[r2SCAN+rVV10] bare bixbyite In2O3(111), surface In atom (bonded to 5 O, and to S of the adsorbate; 0.8 Å below the adsorbate-free surface's top heavy atom; one of 2 alike) beside reacted H2S (split into SH (on In) and H (on O)), coverage 0.56 per nm² (remark: other products may be lower): shortest In–O bond = 2.13 Å, longest In–O bond length = 2.32 Å, In–S bond length to the adsorbate = 2.68 Å